SiO2, recoiling Si atom, α-quartz structure, bonded to 4 O, 180-atom cell at 0 K, kicked along [0.27 -1 0.73 -0.64], 49° from pointing at a bonded neighbour, on a line that passes 1.2 Å from the O atom 3.3 Å ahead, one trajectory after a recoil of 35.7 eV by r2SCAN molecular dynamics -> potential energy increase ΔU with respect to the ideal lattice after 3.59 fs 5.03 eV, potential energy increase ΔU with respect to the ideal lattice after 5.07 fs 7.14 eV, potential energy increase ΔU with respect to the ideal lattice after 7.4 fs 8.37 eV, potential energy increase ΔU with respect to the ideal lattice after 10.76 fs 10.95 eV, potential energy increase ΔU with respect to the ideal lattice after 16.24 fs 15.96 eV, potential energy increase ΔU with respect to the ideal lattice after 24.93 fs 20.78 eV
InP (indium phosphide) in F4̄3m, No. 216, P PKA, bonded to 4 In, 144-atom cell at 0 K, kicked along [0.75 0.4 1], 54° from pointing at a bonded neighbour, on a line that passes 1.4 Å from the P atom 3.9 Å ahead, one trajectory after a recoil of 10.9 eV by PBEsol on r2SCAN geometries (remark: not checked against measurements; may be off, as a trajectory didn't conserve energy well) -> trajectory maximum of E_pot − E_pot(perfect crystal) 7.92 eV
BN, recoiling B atom, hexagonal BN structure, bonded to 3 N, 192-atom cell at 0 K, at r2SCAN+rVV10's lattice, kicked along [1 -0.49 -0.51 -0.02], 31° from pointing at a bonded neighbour, on a line that passes 0.1 Å from the B atom 2.5 Å ahead, one trajectory after a recoil of 67.5 eV by r2SCAN molecular dynamics -> potential energy increase ΔU with respect to the ideal lattice after 258.15 fs 22.21 eV
Sb2Te3, recoiling Sb atom, tetradymite structure, bonded to 6 Te, 140-atom cell at 0 K, at r2SCAN+rVV10's lattice, kicked about 3° off [10-10], 42° from pointing at a bonded neighbour, on a line that passes 2.1 Å from the Te atom 2.4 Å ahead, one trajectory after a recoil of 9.95 eV by HSE06 on r2SCAN geometries (remark: not checked against measurements) -> trajectory maximum of E_pot − E_pot(perfect crystal) 7.10 eV
HfO₂ (hafnium oxide), Hf PKA, monoclinic baddeleyite structure, axes a < b < c, β = 99°, bonded to 7 O, 192-atom cell at 0 K, kicked along [-1 -0.09 0.02], 47° from pointing at a bonded neighbour, on a line that passes 0.8 Å from the O atom 3.5 Å ahead, one trajectory after a recoil of 51.4 eV by PBEsol on r2SCAN geometries (remark: not checked against measurements) -> trajectory maximum of E_pot − E_pot(perfect crystal) 31.91 eV